CuAgS2C2O6F6 [R3, #146] / HSE06+D3(BJ) / highest zone-centre vibration of the computed cell 1238 cm⁻¹